## a-InGaZnO4 at a low density of 5.24 g/cm³, Ga atom (bonded to 4 O; 2.79 Å from the defect) at interstitial H (charge +1; as a hydroxyl; nearest metals Ga at 2.3 Å, Zn at 2.5 Å, In at 2.6 Å, Ga at 2.8 Å and Zn at 3.4 Å)
DFT-r2SCAN results
remark: not checked against measurements; a learned potential made the glass; includes a lasting rearrangement of the glass; without the cell's charged background, about 0.2 eV higher per unit of positive charge; with the core hole its sign may differ
initial-state Ga 1s binding energy relative to the average for gallium in the defect-free film: 0.07 eV
initial-state ΔBE(Ga 1s) vs. the same atom without the defect: 0.31 eV